Simulation summary

## Cs1 Se3 Tm1 Zn1 (space group Cmcm)
r²SCAN+rVV10 results
remark: 4f moments left out
net magnetic moment μ: 0.0 Bohr magnetons per atom

## Cd3 Hg2 S4 Se1 (space group I-4m2), P_S center
r²SCAN+rVV10, against HSE06's band edges results
distance of the deepest charge transition level from the closer band edge: 0.42 eV
defect donor level below the conduction band edge: 0.62 eV
acceptor CTL w.r.t. VBM: 0.42 eV